DFT results

InSc4N5 in I4/m, #87 by r2SCAN -> D_calc 5.168 g/cc, mean NN distance 2.215 Å, lattice constant a 7.188 Å, c 4.536 Å, mean distance d_avg of the 6 nearest atoms from the In site 2.319 Å
CaCu2In in R-3m, #166 by HSE06 -> theoretical bandgap energy 0.00 eV